- amorphous phase of InGaZnO4 (270 K/ps quench), Zn atom (bonded to 4 O at 1.95 to 2.02 Å), melt-quench model no. 7, without defects: LAK on r2SCAN geometries (remark: such values missed their lab check; a learned potential made the glass) C_Q (e²qQ/h) of ⁶⁷Zn 10.2 MHz